Computed values

r²SCAN run on Mg4HgS5 [R3m] finished: largest longitudinal piezoelectric stress constant = 0.43 C m⁻², longitudinal d_max = 7.6 pC/N, maximum shear piezoelectric charge constant = 13.7 pC/N, magnitude of the hydrostatic piezoelectric coefficient dh = 0.0 pC/N, maximum longitudinal piezoelectric voltage coefficient = 98.8 mV m/N, maximum piezoelectric coupling k² for the thickness mode = 2.4 %
r²SCAN run on CaBi2ZrO6 [R3] finished: largest longitudinal piezoelectric stress constant = 4.48 C m⁻², magnitude of the hydrostatic piezoelectric coefficient dh = 40.9 pC/N, maximum longitudinal piezoelectric voltage coefficient = 163 mV m/N, maximum piezoelectric coupling k² for the thickness mode = 47.0 %, highest electromechanical coupling k² in the thickness-shear mode = 77.5 %, maximum e31,f = 7.01 C m⁻²